Simulation summary

Q: What does r2SCAN give for TiNi2Al3 [P4/mmm, tetragonal]?
A: The density of states within about 0.4 eV of the Fermi energy is 0.530 states/eV per atom.

Task: estimate the rev-vdW-DF2 result for TaRh2 [P-1, triclinic].
Answer: density of states within about 0.4 eV of the Fermi energy 0.626 states/eV per atom

Task: estimate the r2SCAN result for Ca4Cd4SiGe3 [I4mm, tetragonal] (remark: doubtful).
Answer: density of states within about 0.4 eV of the Fermi energy 0.180 states/eV per atom

Task: estimate the r2SCAN result for ZrTaSi2 [Pmc21, orthorhombic].
Answer: density of states within about 0.4 eV of the Fermi energy 0.420 states/eV per atom

Task: estimate the LDA result for ZrNbVN3 [P6322, hexagonal].
Answer: density of states within about 0.4 eV of the Fermi energy 0.484 states/eV per atom and largest single-site spin moment (m_max) 0.000 μ_B

Q: What does r2SCAN+rVV10 give for MgMoSe4 [C2/c] (-1.5% biaxial strain in the (010) plane)?
A: The density of states within about 0.4 eV of the Fermi energy is 0.381 states/eV per atom, the energy relative to the unstrained structure is 2.957 meV atom⁻¹ and the mean in-plane stress (negative in compression) is -1.302 GPa.

Q: What does LDA give for Ta6SeS [Pm-3, cubic]?
A: The density of states within about 0.4 eV of the Fermi energy is 0.505 states/eV per atom.

Q: What does HSE06 give for MgIn4GaO8 [R3m]?
A: The density of states within about 0.4 eV of the Fermi energy is 0.079 states/eV per atom and the enthalpy of mixing ΔH_mix from the F-43m end members MgGa5O8 and MgIn5O8 is 13.91 meV atom⁻¹.

Q: What does HSE06 give for Y3Au3Ag3Al2Ga [Imm2] (+2.4% uniaxial strain along [001])?
A: The density of states within about 0.4 eV of the Fermi energy is 0.305 states/eV per atom.

Task: estimate the HSE06 result for La4Ga3Si5 [Cm].
Answer: density of states within about 0.4 eV of the Fermi energy 0.350 states/eV per atom

Q: What does HSE06 give for Al5In3 [Amm2]?
A: The density of states within about 0.4 eV of the Fermi energy is 0.382 states/eV per atom and the highest phonon frequency at q = 0 for the cell used in the calculation is 314.3 cm^-1.

Q: What does HISS+SOC give for Mg2IrAl3 [P63/mmc, hexagonal]?
A: The density of states within about 0.4 eV of the Fermi energy is 0.298 states/eV per atom.

Task: estimate the HSE06 result for LaRh [P21/m, monoclinic].
Answer: density of states within about 0.4 eV of the Fermi energy 0.357 states/eV per atom

Task: estimate the r2SCAN result for Hf6Nb2WIn3 [Cmmm].
Answer: density of states within about 0.4 eV of the Fermi energy 0.743 states/eV per atom, Voigt–Reuss–Hill shear modulus 59.42 GPa, VRH-averaged elastic modulus E 153.6 GPa, ν (Hill average) 0.292, longitudinal wave speed cL in a polycrystal 4.105 km s⁻¹ and S-wave velocity of the polycrystalline material 2.225 km s⁻¹

Task: estimate the r2SCAN+SOC result for Ca2RuGa3 [R-3m, rhombohedral].
Answer: density of states within about 0.4 eV of the Fermi energy 0.554 states/eV per atom

Task: estimate the r2SCAN-L result for half-Heusler MgPtSb.
Answer: density of states within about 0.4 eV of the Fermi energy 0.432 states/eV per atom

Q: What does SCAN give for CrW3Sb8 [P422, tetragonal] (remark: not the ground state)?
A: The density of states within about 0.4 eV of the Fermi energy is 0.616 states/eV per atom, the spin polarization near EF is -4.75 % and the largest single-site spin moment (m_max) is 3.461 μ_B.

Q: What does LDA give for Mn6Mo2W [Fmmm, orthorhombic] (remark: doubtful)?
A: The density of states within about 0.4 eV of the Fermi energy is 1.572 states/eV per atom, the spin polarization near EF is 28.45 % and the largest single-site spin moment (m_max) is 1.844 μ_B.

Q: What does optB88-vdW give for HfCu3Se2S2 [Cmm2, orthorhombic]?
A: The density of states within about 0.4 eV of the Fermi energy is 0.689 states/eV per atom.

Q: What does AM05 give for Nb4W [P-1, triclinic]?
A: The density of states within about 0.4 eV of the Fermi energy is 1.121 states/eV per atom.

Task: estimate the HSE06 result for ScAgIn [Pm, monoclinic].
Answer: density of states within about 0.4 eV of the Fermi energy 0.555 states/eV per atom

Q: What does LDA give for ZrScRh10 [C2/m, monoclinic]?
A: The density of states within about 0.4 eV of the Fermi energy is 1.161 states/eV per atom.

Task: estimate the HSE06 result for Zr2Pd2LiAg [Amm2, orthorhombic].
Answer: density of states within about 0.4 eV of the Fermi energy 0.341 states/eV per atom

Q: What does HSE06 give for InAlP2 [C2/m, monoclinic]?
A: The density of states within about 0.4 eV of the Fermi energy is 0.332 states/eV per atom.